Simulation summary

compound; system; method; remark; result
cubic SiC (3C, F-43m) with 3.12% of the carbon atoms replaced by manganese (1.5×10²¹ cm⁻³); periodic neutral doping, host r2SCAN lattice, single mirror plane at the site, without spin-orbit coupling; TASK on r2SCAN geometries; "not checked against measurements; another form is close in energy, and other methods may prefer it"; "net magnetisation per impurity atom 1 μB; atom-resolved magnetic moment M(Mn) 1.44 μB; spin moment on the atoms adjacent to Mn -0.20 μB"
2H-MoS2 (P63/mmc) with a substitutional Br_S density of 7.7×10²⁰ cm⁻³ (2.08% of the S sublattice); 3D bulk layered phase, charge-neutral ordered dopants, undoped r2SCAN+rVV10 cell, 3m dopant site, no spin-orbit; TASK on r2SCAN+rVV10 geometries; "not checked against measurements; another form is close in energy, and other methods may prefer it; its carriers are neither clearly free nor bound"; "net magnetisation per impurity atom 0.97 μB; atom-resolved magnetic moment M(Br) 0.04 μB; spin moment on the atoms adjacent to Br 0.87 μB"
AlSb (space group F-43m) doped with 5.4×10²⁰ cm⁻³ C occupying 3.12% of the Al sublattice; regular array of uncharged dopant atoms, r2SCAN+rVV10-optimized cell of the undoped host, spin-orbit effects omitted; HSE06 on r2SCAN geometries; not checked against measurements; "net magnetisation per impurity atom 1 μB; atom-resolved magnetic moment M(C) 0.10 μB; spin moment on the atoms adjacent to C 0.28 μB"
2H-MoS2 (P63/mmc) with a substitutional Re_Mo density of 3.7×10²⁰ cm⁻³ (2% of the Mo sublattice); layered crystal in bulk form, neutral dopant superlattice, r2SCAN+rVV10 cell parameters of the undoped host, SOC excluded; LAK on r2SCAN+rVV10 geometries; "not checked against measurements; its carriers are neither clearly free nor bound"; "net magnetisation per impurity atom 0.72 μB; atom-resolved magnetic moment M(Re) 0.29 μB; spin moment on the atoms adjacent to Re 0.02 μB"
2H-WS2 (P63/mmc) with a substitutional Cl_S density of 5.7×10²⁰ cm⁻³ (1.56% of the S sublattice); bulk vdW solid, neutral dopant array, undoped-host lattice parameters from r2SCAN+rVV10, site point group m, SOC off; r2SCAN on r2SCAN+rVV10 geometries; "not checked against measurements; another form is close in energy, and other methods may prefer it"; "net magnetisation per impurity atom 1 μB; atom-resolved magnetic moment M(Cl) 0.08 μB; spin moment on the atoms adjacent to Cl 0.66 μB"
ZnO (P63mc) with Mo on 6.25% of the Zn sites (2.6×10²¹ cm⁻³); periodic array of neutral dopants, at the undoped r2SCAN lattice, site symmetry m, no spin-orbit coupling; TASK on r2SCAN geometries; "not checked against measurements; another form is close in energy, and other methods may prefer it; dopant states pin the Fermi level, so the carrier count is an estimate"; "net magnetisation per impurity atom 3.28 μB; atom-resolved magnetic moment M(Mo) 2.61 μB; spin moment on the atoms adjacent to Mo 0.08 μB"
bulk AlAs (F-43m) in which O substitutes for 6.25% of the As (N_O = 1.4×10²¹ cm⁻³); ordered neutral dopants, r2SCAN lattice parameters of the pristine host, site symmetry 3m, spin-orbit coupling neglected; HSE06 on r2SCAN geometries; not checked against measurements; "net magnetisation per impurity atom 1 μB; atom-resolved magnetic moment M(O) 0.05 μB; spin moment on the atoms adjacent to O 0.16 μB"
2H-MoS2 (P63/mmc) with a substitutional Br_S density of 5.8×10²⁰ cm⁻³ (1.56% of the S sublattice); bulk vdW solid, neutral dopant array, undoped-host lattice parameters from r2SCAN+rVV10, site point group m, SOC off; TASK on r2SCAN+rVV10 geometries; "not checked against measurements; another form is close in energy, and other methods may prefer it"; "net magnetisation per impurity atom 1 μB; atom-resolved magnetic moment M(Br) 0.06 μB; spin moment on the atoms adjacent to Br 0.93 μB"